Computed values

Q: What does r²SCAN+rVV10 give for BiScSnO5 (No. 36)?
A: The calculated energy gap is 2.9 eV.

Q: What does r²SCAN+rVV10 give for HoMnPS (C2/m)?
A: The formation energy is -1.5 eV per atom.

Task: estimate the DFT (r2SCAN) result for TaIrSi (No. 62).
Answer: modulus of rigidity (G) 139 GPa and E 358 GPa

Q: What does r²SCAN+DMFT at 600 K with a fixed double counting give for B2 VMn (double counting: fixed, bands: r2scan, kelvin: 600)?
A: The spectral weight on magnetic ions normalised to the total at the poorer edge of the DMFT energy gap, assigned 0 if there is no gap or a broad band sets it is 0.00 %.

Q: What does DFT (r2SCAN) give for Cu2PdGeO5 (No. 10)?
A: The density is 6.69 g/cm³, the cohesive energy is 4.38 eV per atom and the density of states at the Fermi level is 0.231 per eV per atom.

Q: What does r²SCAN+U give for CeCu2O4 (I41/a)?
A: The average volume per atom is 11 Å3/atom.

Q: What does r²SCAN+DMFT at 600 K with a fixed double counting give for Y2Cr2C3 (C2/m) (double counting: fixed, bands: r2scan, kelvin: 600)?
A: The spectral weight on magnetic ions normalised to the total at the poorer edge of the DMFT energy gap, assigned 0 if there is no gap or a broad band sets it is 0.00 %.

Q: What does DFT (r2SCAN) give for KCO3 (No. 18)?
A: The formation energy is -1.5 eV per atom.

Task: estimate the derived from DFT (r²SCAN) result for NaLiTi2H2F12 (C2/c).
Answer: r2SCAN mean-field band gap underlying one-shot GW 5.21 eV

Task: estimate the r²SCAN+rVV10 result for Si2CO6 (No. 148).
Answer: magnetic moment 0.0 Bohr magnetons per atom

Task: estimate the r²SCAN+D4 result for Bi4As2Te3 (No. 164).
Answer: K0 34 GPa

Task: estimate the r²SCAN+U+rVV10 result for VAsO4F (No. 13) (remark: the magnetic order is undecided).
Answer: largest atom-resolved magnetic moment 0.83 Bohr magnetons, magnetic polarization J 0.17 T and energy advantage of parallel spin alignment over the best alternative arrangement 0.0 meV per magnetic atom